Computed values

We ran DFT (r2SCAN) on MgPdPt4 (space group P21/m) and found that its average imaginary part of the interband relative permittivity (800–2500 nm) is 62. We ran DFT (r2SCAN) on IrPdGa2 (space group No. 123) and found that its average imaginary part of the interband relative permittivity (800–2500 nm) is 14. We ran DFT (r2SCAN) on Y2CuSi3 (space group No. 191) and found that its average imaginary part of the interband relative permittivity (800–2500 nm) is 18. We ran DFT (r2SCAN) on PrNi3In6 (space group No. 59) and found that its average imaginary part of the interband relative permittivity (800–2500 nm) is 31. We ran DFT (r2SCAN) on Ni2RhPdSi2 (space group No. 99) and found that its average imaginary part of the interband relative permittivity (800–2500 nm) is 16. We ran DFT (r2SCAN) on Mg2HfRh5B2 (space group No. 127) and found that its average imaginary part of the interband relative permittivity (800–2500 nm) is 34. When LiIrSb (space group No. 129) is calculated with DFT (r2SCAN), the average imaginary part of the interband relative permittivity (800–2500 nm) is 7.2. When Pt3GaB (space group P21/m) is calculated with DFT (r2SCAN), the average imaginary part of the interband relative permittivity (800–2500 nm) is 30. We ran DFT (r2SCAN) on Sc5Ru3 (space group No. 123) and found that its average imaginary part of the interband relative permittivity (800–2500 nm) is 32. We ran DFT (r2SCAN) on CaLa2Pd9 (space group No. 123) and found that its average imaginary part of the interband relative permittivity (800–2500 nm) is 3.9. When La2Ni3SnGe4 (space group No. 115) is calculated with DFT (r2SCAN), the average imaginary part of the interband relative permittivity (800–2500 nm) is 31. When WCr4Ir (space group No. 216) is calculated with DFT (r2SCAN), the average imaginary part of the interband relative permittivity (800–2500 nm) is 68.